| Compound | Space group | System | Functional | Remark | Largest atomic spin magnetic moment [μB] | experiment |
|---|---|---|---|---|---|---|
| manganese zinc sulfide MnZnS2 | P3m1 | - | DFT-HSE06 | not the ground state | 4.479 | - |
| γ-sodium ferrite | - | - | BLYP | - | 3.491 | NaFeO2 (β, Pna21): ordered moment 4.2 μB (for Fe, 290 K) |
| Sr2VO4 | - | (001) film, about 13 Å thick, with Pb for the outermost Sr | DFT-HSE06 | - | 0.797 | - |
| ordered AlP0.75As0.25 | P-4m2 | neutral As vacancy defect, biaxial ε∥ = +1.5% on (001), 32 atoms/cell | DFT (LDA) | - | 0.154 | - |
| Ag5PS4Cl2 | Amm2 | Br-on-S substitution (4-fold site), substitution level 1/12 | DFT-PBE | - | 0.291 | - |
| ordered Ge0.5Si0.5CrSe3 | - | ultrathin sheet | DFT (LDA) | - | 3.379 | - |
| ordered MnSe0.5Te0.5 | Cm | - | HSE03 | - | 4.377 | - |
| chromium orthoniobate (CrNbO4) | I-4m2 | (100) face, 7.7 Å slab | DFT-HSE06 | - | 2.876 | - |